Computed values

According to MACE-MPA-0 (machine-learned potential), AlTaS4 [Cmmm] (uniaxial [100] strain of -2%) has an energy relative to the unstrained cell of 5.216 meV/atom and a uniaxial stress, positive in tension of -4.123 GPa.
According to PET-OMat-S (machine-learned potential), LaAgOS [P3m1] (+6.75% shear strain between [1-100] and [0001]) has an energy relative to the unstrained cell of 2.736 meV/atom and a shear stress of 0.601 GPa.
According to DFT (PBEsol), VNbN2 [P-6m2] (biaxial ε∥ = +2%, (11-20) plane) (remark: doubtful: it includes the strain energy of another functional's geometry) has an energy relative to the unstrained cell of 26.06 meV/atom.
At the GFN1-xTB (tight binding) level, CuAu-ordered Al0.5Ga0.5As (uniaxial [100] strain of +0.5%) shows an energy relative to the unstrained cell of 0.140 meV/atom and a uniaxial stress, positive in tension of 0.392 GPa.